DFT results

Task: estimate the HSE06 hybrid DFT result for orthorhombic gadolinium oxynitrate (Aem2).
Answer: calculated band gap 5.04 eV

Task: estimate the HSE06 hybrid DFT result for monoclinic AgInMgTe₃ (Cm).
Answer: calculated band gap 1.24 eV

Task: estimate the r2SCAN+rVV10 result for monoclinic Ag₄O₅Te (C2/c).
Answer: calculated band gap 0.17 eV

Q: What does r2SCAN+U give for monoclinic manganese(III) arsenate (P2₁/c)?
A: The calculated band gap is 1.38 eV.

Task: estimate the r2SCAN meta-GGA result for tetragonal Ba₂N₂Zn (I4/mmm).
Answer: calculated band gap 0.73 eV

Measurements on MnNb3S6 (P6322) find a band gap of 0 eV (metallic, no gap).
Q: What does r2SCAN meta-GGA give for MnNb3S6 (P6322)?
A: The calculated band gap is 0.00 eV.

Q: What does HSE06 hybrid DFT give for Sc2In4O9 (P-3c1)?
A: The calculated band gap is 4.07 eV.

Task: estimate the r2SCAN+U result for monoclinic Cu₂NiO₄ (C2/c).
Answer: calculated band gap 0.58 eV

Q: What does r2SCAN meta-GGA give for orthorhombic Sb₂Si₂Zr₅ (Cmce)?
A: The calculated band gap is 0.00 eV.

Task: estimate the HSE06 hybrid DFT result for monoclinic CsHgI₃ (C2/m).
Answer: calculated band gap 2.78 eV

Task: estimate the HSE06 hybrid DFT result for Ca3Ga2O6 (I4/mmm).
Answer: calculated band gap 3.29 eV

Q: What does TASK give for InGeTe (R-3m)?
A: The calculated band gap is 0.00 eV.